[OFR2] orthorhombic Nb₄Cr₄CN₃ (Amm2, no. 38), O(N) center (site 2 of 2), substituted fraction x = 1/6 (remark: doubtful: it includes the strain energy of another functional's geometry): substitution energy = -1.30 eV
[vdW-DF-cx] trigonal TiNb₅Al₂C₄ (P3m1, no. 156), Zr(Nb) center (site 2 of 5), substituted fraction x = 1/20 (remark: doubtful: it includes the strain energy of another functional's geometry): substitution energy = -0.27 eV
[HSE06] orthorhombic Ba₂AgO₃ (Immm, no. 71), N(O) center (next to 2 Ag), substituted fraction x = 1/15 (remark: doubtful: the cells may differ in a second way, such as a distortion that only some of them made, so their differences needn't come from the stated change): substitution energy = 3.99 eV
[r2SCAN] hexagonal Ru₂B₃ (P6₃/mmc, no. 194), Al(B) center (6-fold site), substituted fraction x = 1/24: substitution energy = 1.54 eV
[PET-OMat-S (machine-learned potential)] tetragonal TiW₇ (P4̄m2, no. 115), Nb(Ti) center, substituted fraction x = 1/4: substitution energy = 0.26 eV
[PBEsol] orthorhombic Zn₄SSe₂Te (Amm2, no. 38), In(Zn) center (next to 2 Se and 2 Te), substituted fraction x = 1/16: substitution energy = 1.50 eV
[r2SCAN] SiO2 (P6322), Sb substituting for Si, 1 in 12 (remark: doubtful): substitution energy = 6.91 eV
[LDA] tetragonal Cu₂AlBS₄ (I4̄, no. 82), Zn(Al) center, substituted fraction x = 1/4 (remark: doubtful: it includes the strain energy of another functional's geometry): substitution energy = 1.42 eV
[r2SCAN] K2NiF4-type dipotassium tetrafluorozincate, Cl(F) center (6-fold site), substituted fraction x = 1/20: substitution energy = 2.65 eV
[HSE06] Mg2RhSn (P63/mmc), Pd substituting for Rh, 1 in 8: substitution energy = -0.11 eV
[optB86b-vdW] MgZnO2 (C222), In substituting for Zn (site 2 of 2), 1 in 12 (remark: doubtful: it includes the strain energy of another functional's geometry): substitution energy = 1.13 eV
[MS0] In7GaAs8 (P2), Ge substituting for As (site 4 of 4), 1 in 16 (remark: doubtful: it includes the strain energy of another functional's geometry): substitution energy = 1.24 eV
[r2SCAN] monoclinic Cd₄GeSe₆ (Cc, no. 9), In(Cd) center (site 2 of 4), substituted fraction x = 1/16: substitution energy = 0.76 eV
[MS-PBEl] orthorhombic Cu₂CdSiS₄ (Pmn2₁, no. 31), Zr(Cd) center, substituted fraction x = 1/4 (remark: doubtful: it includes the strain energy of another functional's geometry): substitution energy = 0.21 eV
[PBEsol] tetragonal NbW₅Mo₂ (I4/mmm, no. 139), Ti(Nb) center, substituted fraction x = 1/4: substitution energy = -0.36 eV
[r2SCAN] orthorhombic strontium hafnium oxide (Cmcm, no. 63), Ag(Sr) center (4-fold site), substituted fraction x = 1/8: substitution energy = 7.59 eV